Simulation summary

compound  symmetry  theory  result
HfNi5Sb  P4/mmm  r2SCAN meta-GGA  Hf 5d orbital occupancy per atom 3.2; mean energy of the filled hafnium 5d states measured from the Fermi level -3.39 eV; Ni 3d orbital occupancy per atom 8.9; mean energy of the filled nickel 3d states measured from the Fermi level -2.22 eV; Sb 5s orbital occupancy per atom 1.7; mean energy of the filled antimony 5s states measured from the Fermi level -10.49 eV
vacancy-ordered double perovskite rubidium hexachloropalladate  -  r²SCAN+rVV10  shear modulus G 11.0 GPa; Young's modulus 27.9 GPa; Poisson's coefficient ν 0.27; density ρ 3.47 g/cm³; bulk modulus −V(∂P/∂V) 19.8 GPa; elastic anisotropy index Aᵁ 0.43
CsMgMnCl6  C2  r²SCAN+U+rVV10 shifted to the HSE06 gap  refractive index in the long-wavelength limit 1.75; electronic dielectric constant 3.07; refractive index at a wavelength of 589 nm 1.73; long-wavelength birefringence 0.189; birefringence Δn at 589 nm 0.350; energy at which direct absorption first reaches 1 per micrometre 1.93 eV
SrMgIn₆  P4/mmm  r2SCAN meta-GGA  product of resistivity and electron mean free path along the least favourable axis 19.0 ×10⁻¹⁶ Ω m²
Ga2Hf5N3  R-3m  r2SCAN meta-GGA  second-order elastic constant C11 352 GPa; second-order elastic constant C12 96.8 GPa; second-order elastic constant C13 120 GPa; second-order elastic constant C33 300 GPa; second-order elastic constant C44 132 GPa; second-order elastic constant C14 -6.7 GPa
K₃Nd(PO₄)₂  P2₁/m  r2SCAN meta-GGA  second-order elastic constant C11 91.3 GPa; second-order elastic constant C12 27.9 GPa; second-order elastic constant C13 34.3 GPa; second-order elastic constant C22 104 GPa; second-order elastic constant C23 35.9 GPa; second-order elastic constant C33 142 GPa
NaCuTiS3  Pnma  r2SCAN meta-GGA  Pugh's ratio B/G 2.00; P-wave velocity VP 4.74 km s⁻¹; vt 2.60 km s⁻¹; Debye velocity 2.89 km s⁻¹; θ_Debye 326 K; lower limit of lattice thermal conductivity 0.79 W/m·K
K₃Np₃SnSe₈  R3̄m  r²SCAN+rVV10  total magnetic moment per atom 0.00 μB per atom